formula & symmetry & method & result \\
\hline
Ir1 Sn1 Zr1 & P$\bar{6}$2c & r2SCAN & mean Bader charge on zirconium atoms 1.69 e; mean Bader charge on iridium atoms -1.85 e; mean Bader charge on tin atoms 0.16 e \\
As1 Mn1 V1 & Pnma & r2SCAN & mean Bader charge on vanadium atoms 1.01 e; mean Bader charge on manganese atoms 0.41 e; mean Bader charge on arsenic atoms -1.42 e \\
Ca1 Ni5 & P6/mmm & r2SCAN & mean Bader charge on calcium atoms 1.36 e; mean Bader charge on nickel atoms -0.27 e \\
Ba4CaMn2O9 & P321 & r2SCAN+U & mean Bader charge on barium atoms 1.56 e; mean Bader charge on calcium atoms 1.51 e; mean Bader charge on manganese atoms 1.93 e; mean Bader charge on oxygen atoms -1.29 e \\
C$_{13}$H$_{14}$N$_2$O & P$\bar{1}$ & r2SCAN+rVV10 & mean Bader charge on carbon atoms 0.23 e; mean Bader charge on hydrogen atoms 0.06 e; mean Bader charge on oxygen atoms -1.23 e; mean Bader charge on nitrogen atoms -1.28 e \\
CoPt & Pmma & r2SCAN & mean Bader charge on cobalt atoms 0.58 e; mean Bader charge on platinum atoms -0.58 e \\
Ca2 Ge4 Pt3 Zr1 & P$\bar{4}$m2 & r2SCAN & mean Bader charge on calcium atoms 1.44 e; mean Bader charge on zirconium atoms 1.56 e; mean Bader charge on platinum atoms -1.31 e; mean Bader charge on germanium atoms -0.13 e \\
Ca2PdZn4Si3 & P-4m2 & r2SCAN & mean Bader charge on calcium atoms 1.40 e; mean Bader charge on palladium atoms -0.72 e; mean Bader charge on zinc atoms 0.01 e; mean Bader charge on silicon atoms -0.70 e \\
CaIr4B4 & P42/nmc & r2SCAN & mean Bader charge on calcium atoms 1.42 e; mean Bader charge on iridium atoms -0.45 e; mean Bader charge on boron atoms 0.09 e \\
ErW(CN)$_8$·4H$_2$O & P4/nmm & r2SCAN+rVV10 & mean Bader charge on erbium atoms 2.33 e; mean Bader charge on tungsten atoms 2.28 e; mean Bader charge on carbon atoms 0.82 e; mean Bader charge on oxygen atoms -1.26 e; mean Bader charge on nitrogen atoms -1.40 e; mean Bader charge on hydrogen atoms 0.64 e \\
Ga12 Ti1 Y3 & P4/mmm & r2SCAN & mean Bader charge on yttrium atoms 1.47 e; mean Bader charge on titanium atoms 1.18 e; mean Bader charge on gallium atoms -0.47 e \\
BiNi2Te2 & P63/mmc & r2SCAN+rVV10 & mean Bader charge on bismuth atoms 0.40 e; mean Bader charge on nickel atoms -0.07 e; mean Bader charge on tellurium atoms -0.13 e \\